DFT results

| compound | symmetry | case | theory | result |
|---|---|---|---|---|
| CaCu2O3 | Pmmn | rhodium-for-copper substitution (Rh_Cu), 25% Rh doping | GGA-PBEsol | mean density of states in a window of roughly ±0.4 eV centred on EF 0.434 states/eV per atom |
| In4NP3 | Amm2 | silicon-for-indium substitution (Si_In) (next to 4 P), substitution level 1/16 | GGA-PBEsol | ΔE_sub -1.01 eV |